Simulation summary

Crystal  Symmetry  System  Theory  Remark  Result
ScInGa2O6  P-3m1  P substituting for O (next to 1 Ga and 3 Sc), 1 in 18  DFT-HSE06  -  calculated largest energy gap near the Fermi level 0.862 eV; calculated electronic gap between occupied and empty levels 0.000 eV; total magnetization of the cell 1 Bohr magnetons; maximum atom-resolved spin moment 0.354 Bohr magnetons
Mg6ZnO7  R-3m  N substituting for O (site 3 of 4), 14.3% N  DFT-PBE  -  lattice constant a 3.011 Å; unit cell dimension c 52.61 Å; average nearest-neighbor distance at the 6-coordinate dopant site 2.220 Å; relative change in mean atomic volume 1.755 %
trigonal RuZr₂Sr₃O₉  P3̄m1  -  DFT-PBEsol  -  mean atomic volume 13.3 Å³ per atom
Ta₂Hf₂S₄TeSe₃  -  freestanding sheet  PET-OMat-S (machine-learned potential)  -  E_mix (reference: HfTaS₂Se₂ and HfTaS₂Te₂ sheets of the same type) 1.869 meV atom⁻¹
orthorhombic MoTi(010)  Cmmm  11.6 Å film  DFT-PBEsol  -  D(E) averaged from about 0.2 eV below to about 0.2 eV above E_F 1.210 states/eV per atom
HfSnS2Se2  Pm  -  PBE+D3(BJ)  -  lowest optical-branch frequency at the BZ center (negative for an imaginary mode) 50.99 cm⁻¹
FeSi-type CoSi  -  neutral vacant cobalt site (Va(Co)), 32-atom cell, Co-rich  DFT-PBE  doubtful: it includes the strain energy of another functional's geometry  E_form 1.24 eV
monoclinic Ge₂Sn₃SiN₈  Pm  substitutional indium impurity at the tin site (In(Sn)) (site 2 of 3), 1 in 6  revPBE  doubtful  total magnetization of the cell 0.953 Bohr magnetons